DFT results

With rev-vdW-DF2, we obtain for the CCC/Ir(211) adsorption system (remark: this method missed its lab check) a formation energy relative to CH₄(g) and H₂(g) of 4.48 eV.
Calculations on a surface Ta atom (bonded to 6 C; 2.3 Å below the surface's top heavy atom; one of 13 alike) of bare TaC (100) substrate with r2SCAN+rVV10 yield a smallest bonded Ta–C distance of 2.17 Å and a maximum bond distance r_max(Ta–C) of 2.32 Å.